With ωB97X-D3(BJ), we obtain for the reactant complex of the gas-phase reaction MoH2Cp2 + Si(NH2)3 → MoHCp2 + SiH(NH2)3 (doublet; second reactant: a molecular model of a K centre, which is a threefold Si with an unpaired electron; surface modeled: silicon nitride) a scissile Mo–H bond distance of 1.69 angstrom, a Mo-H Mayer bond order (bond broken by the reaction) of 0.67, a Si-H bond distance (bond that forms during the reaction) of 1.92 angstrom and a Si–H Mayer BO (bond made in the reaction) of 0.26.
With ωB97X-D3(BJ), we obtain for the reactant complex of the gas-phase protolysis MoH2Cp2 + HCOOH → MoH(HCOO)Cp2 + H2 (spin multiplicity 1) a scissile Mo–H bond distance of 1.68 angstrom, a Mo-H Mayer bond order (bond broken by the reaction) of 0.83, a scissile H–O bond distance of 0.99 angstrom, a H-O Mayer bond order (bond broken by the reaction) of 0.89, a Mo-O bond distance (bond that forms during the reaction) of 3.66 angstrom and a Mo–O Mayer BO (bond made in the reaction) of 0.00.